Calculated properties

amorphous HfO2 with 6.7 OH per nm², then with OH replaced by Br at 3.3 per nm², recoil ejection of Hf from the surface, kick along the outward normal to Hf, 5 Hf-O and 2 Hf-Br bonds to the surface, 3.55 Å below the highest atom, 1.19 nm² cell at 0 K; r2SCAN+rVV10 on r2SCAN geometries (remark: not checked against measurements; a learned potential made the glass); frozen-atom removal energy (to take neutral Hf far away with every atom frozen): 23.93 eV
(110)-oriented Si slab with one Si-H bond per top atom, to which 0.8 HCl per nm² is then added, recoil ejection of H from the surface, H recoil perpendicular to and away from the surface, outermost site, 1 H–Si surface bond, cell area 1.25 nm², 0 K; r2SCAN+rVV10 on r2SCAN geometries (remark: the same calculation in r2SCAN missed its lab check on differences between elements' cohesive energies); frozen-atom removal energy (to take neutral H far away with every atom frozen): 3.65 eV